the gas-phase protolysis GeH2(NH2)2 + NH3 → GeH(NH2)3 + H2 was studied in transition-state theory with Eckart tunneling on PW6B95-D3(BJ)//ωB97X-D3(BJ) (remark: the same calculation in ωB97M-V missed its lab check on rates), where its log₁₀ of the second-order rate constant (cm³ molecule⁻¹ s⁻¹) in the infinite-pressure limit at 100 °C equals -36.5, its log₁₀ of the second-order rate constant (cm³ molecule⁻¹ s⁻¹) in the infinite-pressure limit at 200 °C equals -31.8, its log₁₀ of the second-order rate constant (cm³ molecule⁻¹ s⁻¹) in the infinite-pressure limit at 300 °C equals -28.7 and its log₁₀ of the second-order rate constant (cm³ molecule⁻¹ s⁻¹) in the infinite-pressure limit at 400 °C equals -26.5.

Within HSE06 on r²SCAN geometries, crystalline InAlP$_{2}$ (P-4m2) with 6.8×10²⁰ cm⁻³ of Zn impurities at 6.25% In-site occupancy (neutral dopants arranged periodically in an ordered alloy, fixed undoped r2SCAN cell, without spin-orbit interaction) (remark: this method missed its lab check) is found to have a hole optical mass from rigid-band filling of the pure host to the same carrier concentration of 0.637 m₀ and an unscreened plasma energy E$_{p}$ for an equal density of holes in the frozen band structure of the undoped crystal of 1.21 eV.